Pca2₁ ZrO2 with 3.12% Y on cation sites and 1.56% Cl on anion sites (stress-free, one Zr31YO63Cl SQS, homogeneous ferroelectric reversal, oxygen shifting across the cation planes via the Pbcm phase) was studied in r2SCAN+rVV10, where its cell volume per cation at the saddle point equals 33.58 Å3 and its calculated band gap (at the transition state) equals 4.3 eV. A random O atom in amorphous InGaO_x (In/Ga = 1/2) (defectless) was studied in LAK with a full core hole on r2SCAN geometries (remark: such values missed their lab check; a learned potential made the glass), where its 1σ scatter in the centre of gravity of the oxygen K-edge absorption among 64 sites equals 0.33 eV, its O K-edge XAS centroid (528–548 eV, 1 eV broadening, calibrated to the measured ZnO peak, averaged over the 12 O sites bonded to 3 Ga) equals 538.88 eV, its centroid of the O K-edge X-ray absorption spectrum from 528 to 548 eV, broadened by 1 eV, aligned to the experimental peak of ZnO and averaged over the 16 O sites coordinated by 2 In and 1 Ga equals 538.44 eV, its centroid of the O K-edge X-ray absorption spectrum from 528 to 548 eV, broadened by 1 eV, aligned to the experimental peak of ZnO and averaged over the 8 O sites coordinated by 2 In and 2 Ga equals 538.53 eV, its centroid of the O K-edge X-ray absorption spectrum from 528 to 548 eV, broadened by 1 eV, aligned to the experimental peak of ZnO and averaged over the 4 O sites coordinated by 3 In and 1 Ga equals 538.56 eV and its centroid of the O K-edge X-ray absorption spectrum from 528 to 548 eV, broadened by 1 eV, aligned to the experimental peak of ZnO and averaged over the 21 O sites coordinated by 1 In and 2 Ga equals 538.74 eV. the second transition state in the aqueous cleavage of the Ga-O bond of Ga(OH)2(H2O)-OSn(OH)3 (a cluster model of an oxide of In, Ga, Zn or Sn, such as IGZO or ITO) by HF with H3O⁺ (3 further explicit waters, etchant at 1 mol/L, its parts already together, a path on which the metal first binds the new group; at this point: Ga-O breaks and H transfer) was studied in ωB97M-V/SMD//B3LYP-D4, where its Wiberg bond index of the Ga–O bond to the leaving group equals 0.08, its IAO net charge q(Ga) of the central atom equals 1.40 e and its leaving O atom charge (IAO) equals -0.86 e. An O atom (bonded to 1 In and 2 Ga at 1.83 to 2.15 Å) in amorphous InGaO_x (In/Ga = 2/1) (pristine, quenched model 8) was studied in LAK on r2SCAN geometries (remark: such values missed their lab check; a learned potential made the glass), where its ¹⁷O NMR quadrupolar coupling parameter C_Q equals 4.88 MHz. Within HSE06, hafnium-site strontium complexed with oxygen-site carbon (Sr_Hf–C_O) in baddeleyite-type hafnium oxide (charge -1, spin 1/2, on the O site with 3 Hf at a mean 2.08 Å, about C1 symmetry, nucleus: O with 3 Hf at 2.06 to 2.09 Å, 2.75 Å from the atom with the most spin) is found to have a principal component of A(¹⁷O) with the smallest absolute value of -9.42 MHz, an intermediate-magnitude principal value of the ¹⁷O hyperfine tensor of -9.51 MHz, a ¹⁷O A-tensor eigenvalue of largest magnitude of -23.7 MHz and an A_iso^core(¹⁷O) of 3.68 MHz. the reaction CF3C(O)CC(CF)O* → CC(O)CC(CF3)O* + F* on Al/Cu-terminated θ-CuAl2(101) was studied in RPBE//rev-vdW-DF2 (remark: not checked against measurements), where its surface reaction energy ΔE, each adsorbate in its own cell equals -2.13 eV. Interstitial N in bixbyite In2O3 [Ia-3] (charge +2, spin 1/2, about C1 symmetry, nucleus: O with 1 N at 1.34 Å and 2 In at 2.27 to 2.32 Å, 1.34 Å from the atom with the most spin) was studied in HSE06, where its spin-up minus spin-down p occupation in the atom's PAW sphere equals 0.114 electrons. Within r2SCAN molecular dynamics, one impact of a neutral 75 eV Ar atom on fluorine-terminated silicon (100) in the 2×1 reconstruction (one F at each end of every dimer) (θ_i = 0°, b = 1.31 Å from Si at −2.5 Å and 0.63 Å from Si at −3.9 Å relative to the top, T_slab = 0 K) (remark: the slab is thin for this impact; one trajectory, not a mean) is found to have a maximum depth d_max of Ar below the topmost host atom (negative above it) of 4.73 Å.